1. monoclinic BeMg3SeTeS2 (Cm), uniaxial [010] strain of +1.6%: DFT-PBEsol total (electronic + ionic) dielectric constant 8
2. tetragonal silver thioaluminate (P-4m2): DFT (LDA) total (electronic + ionic) dielectric constant 8
3. tetragonal beryllium zinc oxide BeZn3O4 (P-4m2): DFT-PBEsol (remark: doubtful) total (electronic + ionic) dielectric constant 10
4. cubic cadmium monosulfide (F-43m), uniaxial [111] strain of +2.4%: DFT-PBEsol (remark: doubtful) total (electronic + ionic) dielectric constant 10 [expt.: unstrained CdS (P63mc): static permittivity 8.7 (300 K)]
5. hexagonal potassium zirconium hydride K2ZrH6 (P-62m): DFT-r2SCAN total (electronic + ionic) dielectric constant 7
6. rhombohedral gallium sesquioxide (R-3): r2SCAN+D3(BJ)-ATM total (electronic + ionic) dielectric constant 14 [expt.: Ga2O3 (β, monoclinic, C2/m): static permittivity 10]
7. tetragonal Ag2RbPS4 (I-42m): SOGGA total (electronic + ionic) dielectric constant 10
8. PbCd3Zn2Se6 (Cm): DFT-PBEsol total (electronic + ionic) dielectric constant 14
9. trigonal potassium yttrium sulfide KYS2 (P-3m1): DFT-r2SCAN total (electronic + ionic) dielectric constant 11
10. orthorhombic zinc metasilicate (Ibam): DFT-r2SCAN total (electronic + ionic) dielectric constant 5
11. monoclinic Zn8S6TeSe (Pm): DFT-PBEsol total (electronic + ionic) dielectric constant 9
12. orthorhombic Zn4SeTe3 (Pmm2): N12 (remark: doubtful) total (electronic + ionic) dielectric constant 11